r2SCAN+rVV10 with independent particles and G0W0's gap gives NbTeI [R3m, no. 160] (gap: G0W0, wavelength: 1064, thickness: 500) an electronic contribution to the relative permittivity at the independent-particle level of 13.94.
r²SCAN gives Th₃CoBe₂Al₃ [P6̄2m, no. 189] a magnetic moment of 0.00 Bohr magnetons per atom.
r²SCAN predicts that LaAuSb₂ [P4/nmm, no. 129] (element: Au) has a mean Au 4f7/2 core-level shift due to screening of 0.19 eV.
isotropic Eliashberg theory in PBEsol predicts that NaAuSi [Imm2] has a superconducting Tc within the isotropic approximation to Eliashberg theory of 0.0 K.
r2SCAN+rVV10 gives AgAuF₄ [C2/m, no. 12] a volumetric mass density of 7.16 g/cm³, an energy above the lowest-energy combination of other phases of 20 meV atom⁻¹ and an E_coh per atom of 3.03 eV atom⁻¹.
r²SCAN gives YRh₄Al₆ [P6̄m2, no. 187] a theoretical band gap Eg of 0.00 eV.
r²SCAN predicts that SnClF [Aem2] has a magnetic moment of 0.00 Bohr magnetons per atom.
GGA-PBEsol predicts that Ta2WRu [P4/mmm] has a ρ(300 K) of 12.8 uOhm cm.
r2SCAN+rVV10 gives MgSeS [P2₁3, no. 198] a magnetic moment of 0.00 Bohr magnetons per atom.
an independent-particle absorption spectrum (r2SCAN, shifted to HSE06's gap) gives CsSbF₆ [R3̄, no. 148] (gap: HSE06, wavelength: 589, thickness: 500) a theoretical offset of the absorption edge above Eg of 0.35 eV and a spread in the absorption edge across light polarizations of 0.26 eV.
HSE gives SrGa2SnO6 [C2/m] a theoretical band gap Eg of 4.87 eV.
r²SCAN predicts that BaAu₂In₂ [Pnma, no. 62] has a magnetic moment of 0.00 Bohr magnetons per atom.
r²SCAN gives CaCl₂F₈ [P4/mcc, no. 124] (remark: with a line 85% as strong at 393 cm⁻¹) a wavenumber of the most intense Raman band in the 120–400 cm⁻¹ region of 163 cm^-1.
HSE gives KAg₂P [Fddd, no. 70] a theoretical direct band gap of 1.31 eV.
r2SCAN+rVV10 predicts that Na2LiBaH4F [I4/mcm] has a V/N of 13.4 Å^3/atom.
HSE06, of the electrons alone, at long wavelengths predicts that RaSrPbF₆ [Imm2, no. 44] has an optical anisotropy Δn of 0.008 and a refractive index of 1.560.